Computed values

r2SCAN meta-GGA gives the 99Ru nuclear gamma resonance (NGR) spectrum of rhombohedral Y2CoRu3 in R-3m, rhombohedral an isomer shift against Ru metal (Ru) of 0.17 mm/s, a quadrupole coupling (Ru) of 0.29 mm/s, a field gradient Vzz (Ru) of 3.77 ×10²¹ V/m² and a field gradient's asymmetry (Ru) of 0.39.